DFT results

1. tetragonal Ni₂PCl (space group P-4m2), +2% biaxial strain in the (001) plane: PBE volume per atom 16.3 Å3/atom
2. tetragonal cesium silver yttrium bromide (Cs₂AgYBr₆) (space group I4/mmm): PET-OMAD-S (machine-learned potential) volume per atom 34.1 Å3/atom
3. orthorhombic BiSb₃SeTe₅ (space group Imm2), +1.5% biaxial strain in the (001) plane: PET-OMAD-S (machine-learned potential) strain energy 3.072 meV atom⁻¹, direction-averaged in-plane stress σ_ip (positive for tension) 1.051 GPa
4. monoclinic Ge₂HfN₄ (space group P2₁/m): PBEsol (remark: doubtful) hole effective mass (harmonic mean over directions) 1.454 mₑ